First-principles data

At the r2SCAN level, Ba4Zr2HfTiO12 (I4mm, #107) shows a Ba2ZrTiO6–Ba2ZrHfO6 mixing energy (P4mm endmembers as reference) of 8.324 meV/atom.